compound	space group	system	theory	remark	result
ZrSiO<sub>4</sub> (zirconium(IV) silicate)	I4<sub>1</sub>/amd	Pt<sub>i</sub> diffusion, zircon-type, q=+2	DFT-r2SCAN	-	migration barrier (along [0 0 1]) 1.11 eV; upper bound on the migration barrier (in all three dimensions) 2.62 eV
Ruddlesden-Popper distrontium titanate	I4/mmm	V<sub>O</sub> migration, ion charge: -2, path: the easiest	HSE06 on a learned potential's paths	-	migration barrier 0.54 eV
HfO<sub>2</sub> (hafnium dioxide)	Pca2<sub>1</sub>	Zr<sub>i</sub> diffusion, polar orthorhombic, q=+4	DFT-r2SCAN	r2SCAN's barrier changed by +0.48 eV from the smaller supercell to the larger, so it may not be converged in the cell's size	migration barrier (along [0 0 1]) 2.69 eV; upper bound on the migration barrier (within the (0 1 0) plane) 3.06 eV; upper bound on the migration barrier (in all three dimensions) 3.15 eV
Al<sub>2</sub>O<sub>3</sub> (aluminium oxide)	-	Au<sub>i</sub> diffusion, θ-phase, q=+1	DFT-HSE06	this method missed its lab check	migration barrier (along [0 1 0]) 0.35 eV
In<sub>2</sub>O<sub>3</sub> (indium sesquioxide)	-	Mg<sub>i</sub> diffusion, bixbyite, q=+2	DFT-HSE06	this method missed its lab check	migration barrier (in all three dimensions) 1.06 eV
CdTe (cadmium(II) telluride)	-	Si<sub>i</sub> diffusion, zinc-blende, q=+2	DFT-r2SCAN	this method missed its lab check	migration barrier (in all three dimensions) 0.77 eV
ordered Si<sub>0.5</sub>Ge<sub>0.5</sub>	-	B<sub>i</sub> diffusion, ordered zinc-blende, q=+1	DFT-HSE06	In earlier runs, with structures that HSE06 relaxed itself, its barrier was 0.72 eV, so r2SCAN's may not suit this or the later methods	migration barrier (in all three dimensions) 0.62 eV
rhombohedral dibismuth tritelluride	-	V<sub>Te</sub> migration, ion charge: -2, path: the easiest	r2SCAN+rVV10 on a learned potential's paths	-	migration barrier 1.14 eV
Ge (germanium)	-	N<sub>i</sub> diffusion, diamond-cubic, q=+1	RPA+ on r2SCAN's orbitals	The final single points moved r2SCAN's barrier by -0.13 eV, so it depends on the k-points, or on which electronic state a run finds; r2SCAN's gap at that k-point is only 0.19 eV in one structure, and the RPA is unsure at small gaps	migration barrier (in all three dimensions) 0.67 eV
ZnTe (zinc telluride)	-	Cr<sub>i</sub> diffusion, zinc-blende, q=+1, unpaired electrons: 5	DFT-HSE06	this method missed its lab check	migration barrier (in all three dimensions) 0.36 eV
rhombohedral Bi2Se3	R-3m	Se migration by the vacancy mechanism, charge: -2, path: the easiest	HSE06 on a learned potential's paths	-	migration barrier 1.11 eV
B1 barium monoselenide	-	V<sub>Se</sub> migration, ion charge: -2, path: the easiest	r2SCAN+rVV10 on a learned potential's paths	-	migration barrier 1.55 eV
B1 yttrium(III) nitride	-	V<sub>Y</sub> migration, ion charge: 3, path: the easiest	HSE06 on a learned potential's paths	-	migration barrier 3.00 eV
GeO<sub>2</sub> (germanium oxide)	P4<sub>2</sub>/mnm	Ge-vacancy-assisted migration of Ge-site Ga, rutile, q=-5	DFT-HSE06	The guest and the vacancy have formal charges of one sign, so they may repel, and be kept together only by the definition	migration barrier (along [1 -1 0]) 2.68 eV; top of the highest hop in which the guest moves 1.79 eV
MoS2	P63/mmc	Ru migration by the interstitial mechanism, bulk 2H, charge 0	DFT-r2SCAN	At the highest saddle the closed shell isn't the lowest electronic state; If the spin changes on the way, to 2 unpaired electrons, the barrier in r2SCAN could be as low as 0.87 eV; If the spin changes on the way, to 2 unpaired electrons, the barrier in HSE06 could be as low as 0.78 eV	migration barrier (within the (0 0 1) plane) 1.23 eV
CdCl2-type NiCl2	R-3m	Ni migration by the interstitial mechanism, charge: 2, path: the easiest	HSE06 on a learned potential's paths	-	migration barrier 1.16 eV